Within DFT (LDA), ZrTa3Si4 (Pm) is found to have a DOS within ~0.2 eV of EF of 0.542 states/eV per atom. Within r2SCAN+rVV10, alpha-Hg2MoO4 (C2/c) (+2.4% uniaxial strain along [001], other dimensions held) is found to have a computed minimum vertical band gap of 1.988 eV.